## Eu2VMoO6 (space group P-1)
r²SCAN+U results
V-site V_zz: -6.01 ×10²¹ V/m²
vanadium electric field gradient (EFG) asymmetry parameter: 0.36
absolute value of the nuclear quadrupole coupling constant of vanadium: 7.56 MHz
highest pure quadrupole resonance frequency of vanadium: 1.60 MHz
Mo-site V_zz: -7.89 ×10²¹ V/m²
molybdenum electric field gradient (EFG) asymmetry parameter: 0.41

## KMgScTe3 (space group P21/m)
r²SCAN+rVV10 results
K-site V_zz: 0.41 ×10²¹ V/m²
potassium electric field gradient (EFG) asymmetry parameter: 0.32
absolute value of the nuclear quadrupole coupling constant of potassium: 0.600 MHz
highest pure quadrupole resonance frequency of potassium: 0.305 MHz
Mg-site V_zz: -0.67 ×10²¹ V/m²
magnesium electric field gradient (EFG) asymmetry parameter: 0.60

## C7H5NO4 (space group P-1)
r²SCAN+rVV10 results
N-site V_zz: -2.31 ×10²¹ V/m²
nitrogen electric field gradient (EFG) asymmetry parameter: 0.14
absolute value of the nuclear quadrupole coupling constant of nitrogen: 1.14 MHz
highest pure quadrupole resonance frequency of nitrogen: 0.897 MHz

## pyrochlore Eu2Tc2O7
r²SCAN results
Tc-site V_zz: 5.36 ×10²¹ V/m²
technetium electric field gradient (EFG) asymmetry parameter: 0.41
absolute value of the nuclear quadrupole coupling constant of technetium: 16.7 MHz
highest pure quadrupole resonance frequency of technetium: 2.75 MHz